Q: What does r²SCAN give for Ge substituting for As (4-fold site) in Ba3PAs [Cmmm] (1 in 6)?
A: The substitutional energy is 1.95 eV.

Task: estimate the GGA-PBEsol result for monoclinic TaMo₂Si₆ [C2/m].
Answer: density of states within about 0.2 eV of the Fermi energy 0.297 states/eV per atom

Task: estimate the GGA-PBEsol result for a (11-20)-oriented rhombohedral ordered Mg₀.₂₅Cd₀.₂₅Zn₀.₅Te surface [R3m] (6.6 Å film).
Answer: conduction band minimum below the vacuum level 3.67 eV

Q: What does HSE give for a (100)-oriented orthorhombic PbTi₂O₅ surface [Pmmn] (3.7 Å film)?
A: The surface energy is 0.48 J m-2.

Q: What does r²SCAN give for Ti4AlCNO [Imm2]?
A: The density of states within about 0.4 eV of the Fermi energy is 0.302 states/eV per atom and the alloy formation enthalpy from the P-6m2 parent compounds Ti₄AlC₂O and Ti₄AlN₂O is -26.91 meV per atom.

Task: estimate the HSE result for substitutional Te on the Cl site (Te(Cl)) in a sheet of HfS₂Cl₂ (1 in 12).
Answer: unit-cell edge length a 6.444 Å, cell parameter along the b axis 11.80 Å, z_max − z_min of the atomic positions 3.960 Å, average of the 2 shortest interatomic distances from the doping site 2.950 Å and areal strain based on area per atom 1.132 %

Q: What does r²SCAN give for a neutral Sc vacancy (10-fold site) in Sc3Si5 [P1] (32-atom cell)?
A: The density of states within about 0.4 eV of the Fermi energy is 0.335 states/eV per atom.

Q: What does GGA-PBEsol give for hexagonal Fe₆GeGa [P-6m2]?
A: The calculated band gap is 0.00 eV.

Q: What does GFN1-xTB (tight binding) give for substitutional In on the Mo site (In(Mo)) (site 2 of 2) in hexagonal ZrMo₃S₈ [P-6m2] (1 in 9)?
A: The density of states within about 0.4 eV of the Fermi energy is 0.290 states/eV per atom.

Q: What does r2SCAN+D3(BJ) give for a (11-20)-oriented rhombohedral Sr₂RhZn surface [R3m] (4.3 Å film)?
A: The surface energy is 0.71 J m-2.

Task: estimate the vdW-DF3-opt2 result for the (100) surface of La2Sc2BiSb [I4mm] (4.5 Å film).
Answer: density of states within about 0.2 eV of the Fermi energy 2.089 states/eV per atom

Task: estimate the HSE result for a (110)-oriented tetragonal Zr₄Ru surface [I4/m] (11.0 Å film) (remark: doubtful: it includes the strain energy of another functional's geometry).
Answer: surface energy 1.59 J m-2